DFT results

beta-Si3N4 in P63/m, interstitial C, charge +4, atom: N with 1 C at 1.38 Å and 3 Si at 1.91 to 1.95 Å, 1.4 Å from the defect
functional: PBEsol ΔSCF on r2SCAN geometries
remark: such values missed their lab check; less sure, as charge may have moved towards the hole
nitrogen 1s core-electron binding energy minus its value at the same site in the defect-free lattice: 4.60 eV
N 1s core-level shift with respect to the site-averaged pristine bulk value: 4.31 eV

low quartz (silicon dioxide), (N(O)–C(Si)) defect complex, charge -1, atom: N with 1 C at 1.32 Å and 1 Si at 1.63 Å, part of the defect
functional: PBEsol ΔSCF on r2SCAN geometries
remark: such values missed their lab check
ΔEB(N 1s) relative to N_O (q = -1): 0.81 eV